Simulation summary

compound; symmetry; functional; computed band gap [eV]
Ga₂₄SnGe₅O₄₈; P2/m, monoclinic; r2SCANh; 4.04
Ca₂BiCrO₆; P2₁/c, monoclinic; r2SCAN+rVV10; 0.90
Ba₂₄TiSn₇O₄₀; I4̄m2, tetragonal; HSE06; 3.09
ScCu₂Zn; P6₃/mmc, hexagonal; r2SCAN; 0.00